- Co3 Ni2 Si5 [P4/mmm]: mBEEF (remark: doubtful: it includes the strain energy of another functional's geometry) ΔEf -0.35 eV/atom